Relaxed structures from a DFT study of the reaction Ge-O + NH3 → Ge-NH2 + H-O of one molecule with one Ge-O bond in amorphous GeO2

They can include metastable forms, forms that only their symmetry keeps from distorting, and reference structures, such as a clean host or a free molecule. Many lattices were held, and may come from another functional. Learned potentials proposed many of the starting structures, and made any amorphous part.

A cell of the film with the gas or its products, at a minimum along the reaction's path (36 Ge, 3 H, 1 N and 72 O atoms), relaxed in r2SCAN+rVV10:
112
Lattice="11.8712 0.3366 -0.1429 0.3368 11.5012 -0.1644 -0.1429 -0.1642 11.8324" pbc="T T T"
Ge 6 9.347 -0.111
O 2.429 9.691 -0.104
O 8.258 4.342 -0.045
Ge 3.176 8.15 0.25
O 10.583 2.783 0.307
O 5.38 3.383 0.408
O 3.008 1.645 0.484
Ge 8.915 5.822 0.7
O 4.866 8.307 0.709
Ge 11.91 11.284 0.825
O 7.636 1.723 0.954
O 7.077 10.075 1.026
O 10.192 11.58 0.965
O 1.238 3.471 1.174
Ge 11.388 3.897 1.438
O 10.414 5.353 1.541
Ge 6.441 2.796 1.637
O 7.607 6.601 1.571
O 2.458 7.425 1.662
O 12.056 9.75 1.696
Ge 1.894 1.922 1.821
O 0.706 0.628 1.945
Ge 8.741 0.965 2.095
O 4.773 5.77 2.111
O 9.323 8.769 2.235
Ge 7.907 9.761 2.54
O 7.092 4.097 2.621
Ge 6.463 5.717 2.619
O 5.446 1.786 2.662
Ge 3.517 6.748 2.879
Ge 10.947 9.044 2.865
O 9.234 2.299 3.083
O 11.768 3.323 3.077
O 8.336 11.372 3.073
O 11.502 7.416 3.229
O 2.721 1.876 3.376
O 4.302 8.078 3.737
O 2.308 5.826 3.798
Ge 4.342 2.283 3.91
O 6.913 9.27 3.881
Ge 10.506 2.803 4.157
O 6.606 6.436 4.214
O 4.42 4.012 4.314
O 10.813 10.087 4.286
Ge 0.956 6.751 4.453
Ge 5.884 8.017 4.493
O 1.663 8.35 4.746
O 9.922 4.269 4.886
O 10.994 1.609 5.34
O 4.957 1.548 5.405
O 7.184 3.505 5.513
Ge 3.922 4.535 5.924
O 0.285 6.041 5.914
O 4.046 6.271 5.983
Ge 10.5 9.803 5.996
Ge 8.691 4.2 6.128
O 2.429 10.79 6.138
O 2.274 4.057 6.179
O 9.551 8.35 6.189
O 5.71 8.389 6.216
Ge 1.757 9.177 6.27
Ge 6.007 2.561 6.425
O 8.559 5.903 6.428
O 9.759 11.293 6.69
O 12.039 9.643 6.844
Ge 10.163 1.417 6.898
O 4.943 3.786 7.144
Ge 1.089 4.986 7.063
Ge 4.399 7.569 7.1
O 9.187 2.862 7.228
O 2.913 8.442 7.391
Ge 8.885 7.264 7.537
H 7.122 9.108 7.461
O 6.768 1.496 7.583
O 2.211 1.661 7.661
Ge 2.964 11.463 7.668
O 0.096 3.727 7.766
H 8.533 9.841 7.889
O 4.638 10.978 7.998
N 7.949 9.019 8.073
O 11.357 1.367 8.183
O 1.877 5.957 8.293
Ge 0.751 2.239 8.478
O 10.357 6.978 8.502
O 4.943 7.172 8.685
O 7.756 6.39 8.757
H 7.645 9.037 9.059
O 2.143 10.967 9.165
Ge 7.077 1.818 9.289
O 0.786 8.41 9.522
O 6.328 3.373 9.58
Ge 5.129 11.469 9.631
Ge 6.361 6.828 9.665
O 10.135 4.342 9.828
Ge 1.407 6.777 9.77
O 3.995 1.509 9.883
O 8.714 1.903 9.924
O 6.508 0.297 9.971
Ge 10.389 6.078 10.007
O 1.161 2.446 10.171
Ge 1.344 9.888 10.271
O 3.464 4.016 10.496
O 6.79 8.325 10.509
Ge 5.214 4.09 10.733
O 0.199 5.878 10.668
O 2.881 6.912 10.707
Ge 2.796 2.401 10.818
Ge 9.321 3.215 10.903
O 5.783 5.733 10.894
O 4.802 10.3 10.872
O 11.909 11.098 10.905
O 9.322 6.739 11.256

A cell of the film after the reaction (36 Ge, 3 H, 1 N and 72 O atoms), relaxed in r2SCAN+rVV10:
112
Lattice="11.8712 0.3366 -0.1429 0.3368 11.5012 -0.1644 -0.1429 -0.1642 11.8324" pbc="T T T"
Ge 6.023 9.373 -0.112
O 2.383 9.735 -0.136
O 8.264 4.439 0.019
Ge 3.193 8.217 0.197
O 5.378 3.272 0.544
O 2.99 1.516 0.566
O 10.485 2.738 0.551
Ge 8.976 5.904 0.744
O 4.853 8.394 0.747
Ge 11.898 11.28 0.781
O 7.201 10.035 0.961
O 10.184 11.537 1.021
O 7.734 1.8 1.121
O 1.256 3.381 1.176
O 12.056 9.651 1.444
Ge 11.427 3.929 1.482
O 2.456 7.329 1.502
O 10.485 5.407 1.559
O 7.637 6.657 1.598
Ge 6.462 2.78 1.798
Ge 1.873 1.833 1.883
O 0.624 0.608 2.016
O 4.785 5.735 2.094
Ge 8.827 0.96 2.222
O 9.359 8.787 2.308
Ge 7.918 9.757 2.549
Ge 6.472 5.757 2.619
O 7.122 4.144 2.686
O 5.495 1.742 2.821
Ge 3.479 6.71 2.785
Ge 11.023 9.14 2.779
O 8.335 11.352 3.125
O 11.822 3.506 3.154
O 11.541 7.533 3.265
O 2.694 1.781 3.435
O 9.355 2.151 3.353
O 4.216 8.069 3.628
O 2.256 5.827 3.72
O 6.754 9.311 3.758
Ge 4.296 2.218 3.99
O 11.21 10.452 3.969
Ge 10.587 2.978 4.242
O 6.549 6.49 4.211
O 4.369 3.962 4.314
Ge 5.771 8.06 4.432
Ge 0.973 6.78 4.478
O 9.733 4.392 4.834
O 1.757 8.315 4.856
O 7.097 3.255 5.423
O 9.52 8.938 5.436
O 4.793 1.497 5.537
O 11.278 2.05 5.547
Ge 10.631 10.251 5.632
Ge 3.889 4.539 5.908
O 0.253 5.986 5.878
O 3.922 6.283 5.922
Ge 8.503 4.109 6.04
O 5.55 8.444 6.144
O 2.249 4.03 6.18
O 2.549 10.813 6.15
H 8.986 8.77 6.272
Ge 1.781 9.244 6.321
O 9.814 11.635 6.376
Ge 5.909 2.501 6.49
O 8.122 5.715 6.587
O 12.002 9.865 6.704
Ge 10.241 1.661 6.937
O 4.947 3.845 7.131
Ge 1.086 4.988 7.059
Ge 4.33 7.542 7.07
H 7.163 8.522 7.235
O 9.154 3.008 7.272
O 2.9 8.473 7.487
N 8.108 8.4 7.612
O 6.725 1.572 7.714
O 2.194 1.712 7.7
Ge 2.681 0.03 7.847
O 0.137 3.801 7.922
Ge 8.545 6.676 7.976
O 4.684 11.063 8.052
O 1.909 6.032 8.21
O 11.307 1.473 8.305
H 8.245 9.014 8.415
O 10.225 6.603 8.512
O 5.051 6.874 8.489
Ge 0.766 2.276 8.578
O 2.13 10.991 9.123
O 7.628 5.928 9.284
Ge 7.009 1.93 9.416
O 0.729 8.48 9.449
O 6.173 3.438 9.707
Ge 1.482 6.895 9.67
Ge 6.172 6.731 9.821
Ge 4.79 0.029 9.869
O 3.919 1.536 9.943
O 8.666 2.026 9.988
O 6.476 0.42 10.135
Ge 10.549 6.001 10.14
O 10.394 4.256 10.175
Ge 1.308 9.945 10.235
O 1.12 2.38 10.285
O 6.659 8.301 10.431
O 2.99 7.125 10.533
O 0.361 5.962 10.646
O 3.35 4 10.749
Ge 5.101 4.079 10.94
O 4.799 10.338 10.92
O 11.906 11.208 10.863
Ge 2.735 2.355 10.956
Ge 9.313 3.21 11.085
O 5.506 5.769 11.113
O 9.478 6.79 11.315

A cell of the film with the gas or its products, at a minimum along the reaction's path (36 Ge, 3 H, 1 N and 72 O atoms), relaxed in r2SCAN+rVV10:
112
Lattice="11.4426 -0.0676 -0.373 -0.0677 12.4195 0.459 -0.3731 0.459 12.6983" pbc="T T T"
O 10.983 0.517 -0.221
O 6.061 0.139 -0.034
O 10.051 8.172 0.464
Ge 9.917 11.572 0.754
O 2.719 10.045 0.908
Ge 11.264 1.652 1.111
O 1.271 2.68 1.204
O 9.895 2.755 1.201
Ge 7.616 6.016 1.316
O 6.268 7.173 1.286
Ge 7.066 0.251 1.393
O 7.51 4.316 1.589
O 11.019 10.613 1.756
O 8.731 12.377 1.755
O 0.519 5.887 1.866
Ge 9.553 8.216 2.143
O 7.105 1.812 2.168
Ge 8.446 2.958 2.18
O 8.631 9.676 2.357
O 8.748 6.69 2.477
Ge 2.732 9.657 2.628
O 2.236 7.978 2.715
O 6.372 11.393 2.872
O 0.117 0.772 2.967
Ge 0.82 7.06 3.132
O 10.987 8.136 3.142
O 4.329 9.509 3.314
Ge 7.521 10.282 3.578
O 1.944 10.908 3.556
Ge 0.269 11.444 3.573
O 9.123 3.02 3.811
O 6.821 8.809 4.151
O 7.3 4.937 4.336
O 5.044 6.664 4.335
Ge 5.146 8.427 4.402
O 1.181 6.236 4.635
O 11.116 10.774 4.74
O 8.283 11.174 4.867
Ge 8.224 3.683 5.156
Ge 6.274 5.905 5.361
O 7.25 2.395 5.841
Ge 9.738 11.036 5.811
O 9.91 0.178 6.141
O 11.025 7.849 6.08
O 4.857 8.756 6.104
O 7.208 7.147 6.176
O 1.365 0.483 6.266
Ge 0.923 6.833 6.256
O -0.167 2.753 6.407
O 9.216 4.512 6.38
O 5.765 4.739 6.542
H 3.513 4.735 6.65
O 2.76 10.428 6.606
O 2.406 7.52 6.93
Ge -0.111 1.111 7.007
Ge 10.822 4.111 6.954
Ge 3.471 8.915 7.12
O 9.501 9.83 7.068
O 4.504 2.15 7.236
O 0.635 5.394 7.197
Ge 6.3 2.179 7.292
O 6.692 0.492 7.624
N 3.521 4.981 7.64
Ge 10.251 8.334 7.587
Ge 2.058 11.63 7.649
H 3.163 5.938 7.74
Ge 7.333 7.332 7.908
H 2.895 4.343 8.147
O 9.069 7.178 8.171
Ge 5.389 4.788 8.365
O 6.813 8.926 8.434
O 0.728 10.853 8.479
Ge 3.635 1.544 8.649
O 6.464 3.343 8.608
O 2.264 2.667 8.741
O 10.986 3.766 8.673
O -0.011 1.088 8.788
O 6.288 6.258 8.823
O 3.968 8.882 8.802
O 3.157 12.281 8.832
O -0.039 8.436 9.306
O 8.545 11.294 9.416
Ge 0.66 2.552 9.509
Ge 5.524 9.246 9.575
Ge 6.992 12.082 9.566
O 4.389 4.623 9.886
Ge 0.642 9.928 9.959
O 5.709 10.946 9.985
O 4.387 1.45 10.223
O 7.221 0.899 10.348
O 8.805 8.738 10.579
Ge 9.27 10.43 10.75
O 11.004 10.638 10.725
O 2.184 9.855 10.797
O 5.674 8.379 11.085
Ge 5.845 1.56 11.197
O 0.835 2.625 11.225
Ge 4.704 4.275 11.551
O 10.321 6.333 11.561
O 6.096 3.21 11.723
Ge 9.121 7.576 11.859
O 1.476 5.386 12.16
O 8.682 11.159 12.227
O 3.378 3.395 12.34
O 7.708 6.665 12.303
Ge 1.654 3.647 12.403
O 5.021 5.733 12.429
Ge 5.039 7.475 12.437
Ge 2.218 9.201 12.433
O 0.747 8.255 12.483
O 3.417 7.996 12.748
Ge 0.381 6.573 12.82

A cell of the film with the gas or its products, at a minimum along the reaction's path (36 Ge, 3 H, 1 N and 72 O atoms), relaxed in r2SCAN+rVV10:
112
Lattice="11.4426 -0.0676 -0.373 -0.0677 12.4195 0.459 -0.3731 0.459 12.6983" pbc="T T T"
O 10.931 0.523 -0.211
O 6.001 0.112 0.094
O 10.03 8.149 0.409
O 2.703 9.977 0.804
Ge 9.887 11.555 0.752
Ge 11.18 1.643 1.143
O 9.803 2.738 1.231
O 1.162 2.706 1.252
Ge 7.566 6.016 1.298
O 6.305 7.283 1.251
Ge 7.05 0.238 1.496
O 7.394 4.335 1.694
O 10.992 10.6 1.754
O 8.7 12.358 1.751
O 0.507 5.873 1.863
Ge 9.552 8.185 2.094
Ge 8.392 2.995 2.25
O 7.103 1.793 2.288
O 8.587 9.619 2.301
O 8.762 6.651 2.417
Ge 2.77 9.631 2.534
O 2.247 7.97 2.736
O 0.085 0.744 2.974
O 6.394 11.364 2.974
Ge 0.824 7.049 3.126
O 10.983 8.133 3.096
O 4.416 9.493 3.111
O 1.993 10.909 3.441
Ge 0.311 11.421 3.544
Ge 7.587 10.251 3.601
O 9.133 3.17 3.841
O 4.998 6.744 4.099
Ge 5.185 8.475 4.3
O 6.903 8.809 4.293
O 7.422 5.202 4.515
O 1.146 6.198 4.618
O 8.444 11.226 4.759
O -0.196 10.831 5.125
Ge 8.328 3.875 5.223
Ge 5.88 5.669 5.179
O 4.983 4.205 5.457
Ge 9.84 11.052 5.78
O 7.325 2.611 5.909
O 11.01 7.768 6.034
O 4.835 8.907 5.956
H 4.34 4.412 6.202
Ge 0.973 6.821 6.242
O 1.404 0.527 6.338
O -0.161 2.779 6.444
O 9.38 4.648 6.416
O 2.837 10.562 6.611
O 9.906 12.588 6.616
O 6.228 6.548 6.673
O 2.434 7.62 6.795
Ge 10.952 4.156 7.009
Ge 3.492 9 7.028
O 9.479 9.824 6.982
Ge -0.084 1.144 7.052
O 0.795 5.406 7.247
O 4.564 2.034 7.317
Ge 6.318 2.313 7.302
H 3.723 6.16 7.456
Ge 10.144 8.286 7.469
N 3.92 5.178 7.648
O 6.955 0.718 7.699
Ge 2.06 11.653 7.714
O 8.881 7.12 7.833
Ge 7.144 7.208 8.011
H 3.087 4.781 8.091
O 6.756 8.873 8.402
O 0.72 10.761 8.414
O 6.473 3.644 8.452
Ge 3.641 1.536 8.729
O 2.314 2.697 8.745
O 11.084 3.801 8.732
O 3.973 8.902 8.719
O 0.016 1.115 8.833
Ge 5.308 4.936 8.821
O 3.074 12.284 8.985
O 6.403 6.247 9.305
O -0.222 8.372 9.252
O 8.525 11.267 9.438
Ge 0.74 2.564 9.549
Ge 5.488 9.32 9.534
Ge 7.033 12.162 9.585
O 5.683 11.043 9.826
Ge 0.563 9.827 9.883
O 4.27 4.494 10.179
O 4.38 1.48 10.318
O 7.194 0.885 10.467
O 8.758 8.676 10.549
O 2.122 9.703 10.691
O 10.979 10.556 10.686
Ge 9.244 10.366 10.751
O 5.592 8.546 11.108
Ge 5.812 1.52 11.326
O 0.978 2.554 11.265
O 10.286 6.267 11.555
Ge 4.691 4.237 11.847
Ge 9.092 7.52 11.837
O 6.09 3.168 11.881
O 1.449 5.339 12.156
O 8.676 11.12 12.223
O 7.68 6.61 12.286
Ge 5.042 7.533 12.428
Ge 2.18 9.118 12.351
Ge 1.641 3.62 12.496
O 5.124 5.776 12.517
O 0.701 8.198 12.46
O 3.374 3.417 12.683
O 3.365 7.894 12.682
Ge 0.346 6.521 12.815

A cell of the film after the reaction (36 Ge, 3 H, 1 N and 72 O atoms), relaxed in r2SCAN+rVV10:
112
Lattice="11.4426 -0.0676 -0.373 -0.0677 12.4195 0.459 -0.3731 0.459 12.6983" pbc="T T T"
O 10.594 0.617 -0.278
O 5.987 0.193 0.183
Ge 0.834 6.153 0.299
O 2.933 10.202 0.717
O 9.927 7.893 0.837
Ge 9.75 11.565 0.803
O 0.902 2.808 0.938
Ge 10.95 1.768 1.027
O 9.559 2.801 1.348
O 5.978 7.022 1.385
Ge 7.305 5.873 1.478
Ge 6.974 0.177 1.628
O 11.002 10.716 1.696
O 7.023 4.193 1.797
O 8.618 12.253 1.944
O 0.927 6.022 2.069
O 1.488 8.722 2.191
Ge 8.158 2.992 2.411
Ge 9.33 7.916 2.487
Ge 2.723 9.942 2.462
O 7.024 1.657 2.556
O 8.574 9.466 2.702
O 8.322 6.506 2.767
O 0.008 0.937 2.853
O 6.233 11.245 2.968
Ge 0.877 7.412 3.151
O 4.163 9.282 3.164
O 2.046 11.309 3.337
Ge 0.31 11.633 3.423
O 10.743 7.677 3.479
H 4.987 4.446 3.726
Ge 7.385 10.196 3.772
O 8.851 3.552 3.917
O 5.537 4.295 4.507
O 4.71 6.787 4.478
O 11.139 10.858 4.535
O 1.901 7.493 4.575
Ge 4.849 8.527 4.598
O 6.569 8.893 4.563
O 8.216 11.253 4.883
Ge 8.231 3.849 5.524
Ge 5.694 5.75 5.567
Ge 9.793 11.221 5.612
O 0.671 5.409 5.721
O 9.989 0.426 5.79
O 7.337 2.387 5.943
O 0.403 2.706 5.875
O 7.399 5.326 5.961
O 4.171 9.366 5.991
Ge 1.236 7.006 6.128
O 9.634 4.077 6.558
O -0.11 7.951 6.641
Ge 0.021 1.223 6.727
Ge -0.088 4.181 6.691
O 5.939 7.248 6.68
H 4.348 3.99 6.827
O 1.343 12.627 6.784
O 9.749 10.099 6.946
N 4.723 4.915 7.079
O 2.647 7.12 7.196
H 3.928 5.527 7.333
O 4.79 1.966 7.378
Ge 6.563 1.976 7.434
Ge 3.383 8.728 7.407
O 8.928 7.363 7.514
Ge 10.248 8.514 7.466
O 1.99 9.804 7.518
O 7.064 0.357 7.829
Ge 7.213 7.348 7.879
O 11.182 1.609 8.047
Ge 1.904 11.48 7.977
O 0.631 4.357 8.302
O 6.827 3.283 8.609
O 3.431 12.007 8.644
Ge 3.82 1.243 8.665
O 2.454 2.304 8.707
Ge 5.779 4.697 8.666
O 6.953 8.863 8.739
O 6.807 6.053 9.04
O 4.144 8.664 8.97
O 11.057 8.658 9.023
O 0.588 11.489 9.14
Ge 0.848 2.83 9.153
O 8.611 11.033 9.699
O 4.421 4.524 9.774
Ge 5.6 9.198 9.788
Ge 7.139 11.956 9.826
Ge 0.449 10.077 10.16
O 5.761 10.907 10.172
O 4.503 1.166 10.266
O 7.293 0.804 10.599
O 2.066 9.79 10.79
O 0.551 3.015 10.853
O 8.791 8.451 10.903
Ge 9.217 10.144 11.085
O 10.922 10.519 11.167
Ge 5.846 1.458 11.347
O 5.622 8.35 11.319
Ge 4.507 4.187 11.504
O 5.936 3.175 11.712
O 10.312 6.094 12.007
O 3.115 3.274 12.085
Ge 1.414 3.738 12.2
O 1.545 5.487 12.21
Ge 9.064 7.303 12.201
O 4.767 5.667 12.352
O 0.593 8.254 12.398
O 7.617 6.407 12.547
Ge 4.783 7.409 12.524
Ge 2.063 9.245 12.471
O 8.486 10.94 12.471
O 3.167 7.934 12.824

A cell of the film after the gas was taken out (36 Ge and 72 O atoms), relaxed in r2SCAN+rVV10:
108
Lattice="11.4426 -0.0676 -0.373 -0.0677 12.4195 0.459 -0.3731 0.459 12.6983" pbc="T T T"
O 10.909 0.525 -0.268
O 6.045 0.17 -0.013
O 10.004 8.09 0.499
Ge 9.904 11.546 0.738
O 2.74 10.092 0.929
Ge 11.208 1.673 1.05
O 1.205 2.712 1.112
O 9.821 2.756 1.191
Ge 7.556 5.963 1.326
O 6.179 7.066 1.268
Ge 7.064 0.206 1.41
O 7.364 4.276 1.635
O 11.047 10.619 1.716
O 8.725 12.329 1.767
O 0.545 5.892 1.853
O 7.103 1.747 2.228
Ge 8.382 2.956 2.182
Ge 9.52 8.13 2.183
O 8.662 9.628 2.4
O 8.662 6.629 2.515
Ge 2.726 9.699 2.649
O 2.179 8.038 2.667
O 6.363 11.316 2.838
O 0.096 0.81 2.906
Ge 0.836 7.046 3.141
O 10.945 8.043 3.182
O 4.312 9.519 3.342
Ge 0.267 11.485 3.529
Ge 7.511 10.226 3.584
O 1.947 10.971 3.559
O 9.04 3.219 3.791
O 6.807 8.745 4.144
O 4.858 6.76 4.543
Ge 5.121 8.504 4.499
O 6.897 4.849 4.606
O 1.27 6.199 4.601
O 11.067 10.808 4.664
O 8.218 11.147 4.884
Ge 8.134 3.744 5.183
Ge 5.971 5.923 5.622
O 7.26 2.361 5.82
Ge 9.721 11.079 5.761
O 11.232 2.727 5.944
O 9.872 0.232 6.061
O 4.903 9.073 6.146
O 1.32 0.464 6.219
Ge 1.139 6.794 6.242
O 9.182 4.585 6.339
O 7.097 7.067 6.323
O -0.072 8.044 6.431
O 2.5 10.248 6.718
O 2.69 7.363 6.829
Ge -0.143 1.158 6.939
Ge 10.81 4.163 6.872
O 5.158 5.083 6.94
O 9.601 9.847 7.004
O 0.635 5.422 7.171
Ge 3.502 8.878 7.158
Ge 6.414 2.067 7.311
O 4.65 2.206 7.32
Ge 10.467 8.407 7.493
O 6.804 0.393 7.623
Ge 2.01 11.635 7.644
O 9.287 7.22 8.013
Ge 7.543 7.327 7.992
O 6.868 3.319 8.482
Ge 5.841 4.76 8.539
O 6.883 8.866 8.505
Ge 3.64 1.564 8.609
O 10.954 3.822 8.59
O 0.681 11.086 8.644
O 3.268 12.301 8.647
O -0.1 1.174 8.713
O 2.263 2.647 8.715
O 4.013 8.86 8.838
O 6.86 6.096 9.059
O 0.09 8.526 9.28
Ge 0.634 2.612 9.417
O 8.584 11.216 9.458
O 4.48 4.568 9.637
Ge 5.563 9.217 9.601
Ge 7.044 12.024 9.605
Ge 0.668 10.017 10.016
O 5.744 10.912 10.02
O 4.395 1.387 10.183
O 7.222 0.874 10.361
O 8.812 8.649 10.602
O 2.213 9.944 10.843
Ge 9.273 10.34 10.804
O 10.999 10.587 10.84
O 0.699 2.69 11.145
O 5.702 8.342 11.107
Ge 5.824 1.528 11.186
Ge 4.618 4.252 11.373
O 6.034 3.224 11.591
O 10.339 6.293 11.575
Ge 9.102 7.488 11.889
O 3.281 3.359 12.09
O 1.509 5.432 12.141
O 4.882 5.717 12.236
Ge 1.569 3.679 12.3
O 7.701 6.558 12.329
O 8.644 11.089 12.257
Ge 4.973 7.444 12.409
O 0.732 8.293 12.467
Ge 2.203 9.249 12.462
Ge 0.402 6.605 12.815
O 3.383 8.018 12.751

A cell of the film with the gas or its products, at a minimum along the reaction's path (36 Ge, 3 H, 1 N and 72 O atoms), relaxed in r2SCAN+rVV10:
112
Lattice="11.4426 -0.0676 -0.373 -0.0677 12.4195 0.459 -0.3731 0.459 12.6983" pbc="T T T"
O 6.032 0.077 -0.03
Ge 0.958 6.201 0.196
O 10.082 7.94 0.636
Ge 9.871 11.508 0.699
O 3.144 10.24 0.753
Ge 11.097 1.702 0.885
O 1.066 2.75 0.876
O 9.676 2.733 1.058
O 6.178 7.011 1.303
Ge 7.035 0.115 1.401
Ge 7.508 5.86 1.366
O 7.207 4.189 1.702
O 11.053 10.653 1.689
O 8.698 12.268 1.752
O 0.963 6.051 1.972
Ge 8.299 2.882 2.149
O 1.702 8.692 2.115
O 7.045 1.649 2.24
Ge 9.48 7.975 2.285
O 8.603 9.466 2.44
Ge 2.858 9.965 2.481
O 8.614 6.479 2.577
O 0.062 0.91 2.764
O 6.332 11.225 2.83
Ge 0.979 7.432 3.067
O 10.866 7.855 3.337
O 4.241 9.341 3.307
O 2.104 11.306 3.327
Ge 0.363 11.61 3.394
Ge 7.495 10.168 3.608
O 9.049 3.158 3.709
H 4.669 4.132 3.696
O 6.738 8.828 4.39
O 1.976 7.406 4.506
O 11.248 10.873 4.543
O 7.091 4.98 4.649
O 4.773 6.786 4.587
Ge 5.038 8.509 4.629
N 4.476 4.224 4.694
O 8.349 11.184 4.738
H 3.494 4.484 4.811
Ge 8.284 3.813 5.137
H 4.611 3.32 5.154
Ge 5.745 5.667 5.578
Ge 9.855 11.095 5.601
O 0.928 5.247 5.728
O 9.954 0.226 5.947
O 7.408 2.48 5.887
O 0.033 2.68 5.874
Ge 1.358 6.91 6.077
O 9.517 4.56 6.151
O 4.609 9.247 6.163
O 1.402 0.337 6.263
O 6.676 6.997 6.424
Ge -0.208 4.247 6.617
O -0.112 7.679 6.567
Ge -0.069 1.181 6.773
O 9.77 9.86 6.83
O 5.191 4.851 7.065
O 4.875 2.001 7.226
O 2.712 7.183 7.159
O 2.135 9.936 7.173
Ge 6.64 2.047 7.383
Ge 3.445 8.772 7.366
Ge 10.448 8.388 7.474
O 7.131 0.395 7.681
Ge 1.974 11.55 7.817
O 9.184 7.266 7.903
Ge 7.437 7.281 7.952
O 0.343 4.353 8.293
Ge 3.841 1.379 8.506
O -0.237 1.616 8.48
O 2.455 2.436 8.517
O 3.463 12.124 8.518
Ge 5.912 4.7 8.646
O 6.921 8.843 8.568
O 6.93 3.24 8.654
O 4.094 8.763 8.985
O 0.69 11.434 9.004
Ge 0.85 2.862 9.087
O 6.92 6.053 9.128
O 0.015 8.675 9.273
O 8.675 11.041 9.536
O 4.523 4.509 9.71
Ge 5.638 9.205 9.693
Ge 7.201 11.967 9.66
O 5.831 10.919 10.036
O 4.524 1.291 10.112
Ge 0.638 10.086 10.118
O 7.345 0.802 10.444
O 8.899 8.466 10.717
O 0.673 3.052 10.801
O 2.235 9.954 10.833
Ge 9.296 10.166 10.92
O 11 10.523 11.033
Ge 5.895 1.45 11.188
O 5.759 8.36 11.225
Ge 4.635 4.187 11.436
O 6.034 3.137 11.674
O 10.471 6.154 11.819
Ge 9.19 7.326 12.025
O 3.247 3.287 12.05
Ge 1.552 3.75 12.145
O 1.687 5.499 12.189
O 10.437 0.96 12.31
O 4.905 5.67 12.282
O 0.796 8.299 12.311
O 8.591 10.933 12.331
O 7.767 6.404 12.409
Ge 4.955 7.411 12.452
Ge 2.256 9.301 12.478
O 3.361 7.981 12.795

A cell of the film after the reaction (36 Ge, 3 H, 1 N and 72 O atoms), relaxed in r2SCAN+rVV10:
112
Lattice="11.4426 -0.0676 -0.373 -0.0677 12.4195 0.459 -0.3731 0.459 12.6983" pbc="T T T"
O 5.952 0.128 0.061
Ge 0.852 6.081 0.241
O 3.469 7.391 0.183
Ge 9.735 11.483 0.647
O 0.913 2.717 0.73
O 9.93 7.855 0.692
O 2.924 10.148 0.663
Ge 10.957 1.686 0.804
O 9.553 2.725 1.068
Ge 7.328 5.825 1.283
O 5.987 6.958 1.297
Ge 6.966 0.093 1.482
O 11.002 10.653 1.536
O 7.039 4.152 1.664
O 8.613 12.169 1.803
O 0.941 5.962 2.013
O 1.454 8.67 2.103
Ge 8.202 2.91 2.177
Ge 9.341 7.858 2.342
O 7.035 1.605 2.369
Ge 2.694 9.884 2.4
O 8.368 6.414 2.574
O 8.557 9.394 2.566
O -0.015 0.887 2.66
O 6.247 11.187 2.884
Ge 0.877 7.358 3.089
O 4.111 9.156 3.088
O 2.022 11.262 3.252
Ge 0.282 11.586 3.267
O 10.725 7.625 3.378
H 6.141 4.488 3.527
O 8.915 3.416 3.689
Ge 7.369 10.082 3.66
O 6.532 8.743 4.369
O 11.084 10.793 4.351
N 6.218 4.31 4.532
O 1.894 7.529 4.514
Ge 4.809 8.444 4.53
O 4.744 6.685 4.596
H 5.594 3.534 4.76
O 8.174 11.003 4.9
Ge 8.13 3.927 5.182
O 0.83 5.297 5.499
O 7.795 5.776 5.513
Ge 9.799 11.127 5.501
O 9.92 0.345 5.641
O 0.292 2.628 5.664
Ge 5.899 5.874 5.688
O 4.2 9.325 5.924
O 7.516 2.487 6.021
Ge 1.302 6.884 6.049
H 8.446 6.277 6.058
O 9.602 4.265 6.183
Ge -0.122 4.154 6.429
Ge -0.061 1.177 6.571
O -0.193 7.562 6.626
O 1.251 12.557 6.653
O 6.092 7.342 6.76
O 10.012 10.053 6.861
O 5.367 4.763 6.979
O 2.652 7.116 7.15
O 4.912 1.929 7.282
Ge 3.347 8.728 7.327
Ge 10.359 8.439 7.399
O 1.95 9.806 7.392
Ge 6.67 2.04 7.458
O 8.898 7.436 7.483
O 7.188 0.4 7.785
O 11.145 1.579 7.888
Ge 1.893 11.487 7.872
O 0.555 4.313 8.065
Ge 7.237 7.444 8.079
Ge 3.863 1.253 8.51
O 2.44 2.244 8.528
O 3.449 12.02 8.459
Ge 5.924 4.687 8.639
O 6.896 3.212 8.768
Ge 0.841 2.813 8.936
O 4.11 8.742 8.891
O 6.93 8.943 8.89
O 6.959 6.037 9.115
O 0.672 11.492 9.133
O -0.265 8.67 9.314
O 4.479 4.553 9.636
O 8.63 11.002 9.605
Ge 5.482 9.314 9.803
Ge 7.189 11.975 9.765
O 4.504 1.193 10.137
Ge 0.514 10.048 10.096
O 5.733 11.019 10.122
O 7.326 0.785 10.577
O 0.542 3.05 10.635
O 8.884 8.359 10.738
O 2.103 9.713 10.772
Ge 9.238 10.069 10.957
O 10.937 10.46 11.079
Ge 5.836 1.441 11.242
O 5.453 8.472 11.335
Ge 4.513 4.176 11.356
O 5.913 3.148 11.662
O 3.113 3.248 11.889
Ge 1.415 3.702 12.004
O 10.33 5.99 11.963
O 1.569 5.447 12.123
Ge 9.109 7.234 12.065
O 10.208 0.974 12.226
O 4.775 5.657 12.22
O 0.559 8.182 12.327
O 8.47 10.83 12.344
O 7.613 6.388 12.353
Ge 4.71 7.384 12.48
Ge 2.023 9.175 12.455
